rhombohedral InSbTe3 (R-3m) was studied in r2SCAN+rVV10, where its mass density equals 6.38 g/cm3, its energy relative to competing phases equals 19 meV atom⁻¹ and its cohesive energy equals 2.85 eV atom⁻¹.
Nd5Pt2Bi (I4/mcm) was studied in r2SCAN meta-GGA, where its mass density equals 9.54 g/cm3, its energy relative to competing phases equals 16 meV atom⁻¹ and its DOS(E_F) equals 0.80 per eV per atom.
Within r2SCAN+rVV10, orthorhombic PbSnO2 (Pmmn) is found to have a mass density of 7.14 g/cm3, an energy relative to competing phases of 364 meV atom⁻¹ and a cohesive energy of 4.17 eV atom⁻¹.
rhombohedral Co8Al16B (R3m) (no spin) was studied in r2SCAN meta-GGA, where its mass density equals 4.74 g/cm3, its cohesive energy equals 4.34 eV atom⁻¹ and its DOS(E_F) equals 0.237 per eV per atom.
Within r2SCAN+rVV10, monoclinic Na2HgSiTe4 (C2) (no spin) is found to have a mass density of 5.08 g/cm3 and a cohesive energy of 2.72 eV atom⁻¹.
orthorhombic HfFeAl (Cmcm) was studied in r2SCAN meta-GGA, where its mass density equals 9.21 g/cm3, its energy relative to competing phases equals 17 meV atom⁻¹, its cohesive energy equals 5.26 eV atom⁻¹ and its DOS(E_F) equals 0.55 per eV per atom.
Experimentally, MgS (Fm-3m) has a cohesive energy of 739 kJ/mol (heats of formation). Experimentally, MgS (cubic, Fm-3m) has a density of 2.68 g/cm³ (theoretical density). MgS (F-43m) was studied in r2SCAN+rVV10, where its mass density equals 2.08 g/cm3, its energy relative to competing phases equals 58 meV atom⁻¹ and its cohesive energy equals 4.09 eV atom⁻¹.
Within HSEsol, monoclinic Zn8Ge8Sb15Te (C2) is found to have a mass density of 5.68 g/cm3 and an energy relative to competing phases of 62 meV atom⁻¹.
Within r2SCAN meta-GGA, tetragonal Mn2Al (I4/mmm) is found to have a mass density of 5.61 g/cm3, an energy relative to competing phases of 38 meV atom⁻¹, a cohesive energy of 3.54 eV atom⁻¹ and a DOS(E_F) of 0.77 per eV per atom.
Within r2SCAN+rVV10, orthorhombic TaOsB (Pmma) is found to have a mass density of 17.36 g/cm3, an energy relative to competing phases of 8 meV atom⁻¹, a cohesive energy of 8.35 eV atom⁻¹ and a DOS(E_F) of 0.46 per eV per atom.
tetragonal Y2CoGa8 (P4/mmm) was studied in r2SCAN meta-GGA, where its mass density equals 6.77 g/cm3, its energy relative to competing phases equals 21 meV atom⁻¹, its cohesive energy equals 3.72 eV atom⁻¹ and its DOS(E_F) equals 0.33 per eV per atom.
In experiments on BiAsO4 (I41/a), the density is 7.64 g/cm³ (tetrarooseveltite, scheelite type, from X-ray cell). Within r2SCAN meta-GGA, tetrarooseveltite (BiAsO4) is found to have a mass density of 7.60 g/cm3, an energy relative to competing phases of -136 meV atom⁻¹ and a cohesive energy of 4.18 eV atom⁻¹.
Within r2SCAN meta-GGA, gamma-MgAgSb is found to have a mass density of 6.11 g/cm3, an energy relative to competing phases of 20 meV atom⁻¹, a cohesive energy of 2.64 eV atom⁻¹ and a DOS(E_F) of 0.12 per eV per atom.
Within DFT (PBEsol), rhombohedral CuMnCl3 (R-3) is found to have a mass density of 3.52 g/cm3 and an energy relative to competing phases of 23 meV atom⁻¹.
Within r2SCAN meta-GGA, orthorhombic YGe2 (Cmcm) is found to have a mass density of 6.03 g/cm3, an energy relative to competing phases of 33 meV atom⁻¹, a cohesive energy of 4.61 eV atom⁻¹ and a DOS(E_F) of 0.43 per eV per atom.
hexagonal LaNiZn (P-62m) was studied in r2SCAN+rVV10, where its mass density equals 7.50 g/cm3, its energy relative to competing phases equals 8 meV atom⁻¹, its cohesive energy equals 3.95 eV atom⁻¹ and its DOS(E_F) equals 0.70 per eV per atom.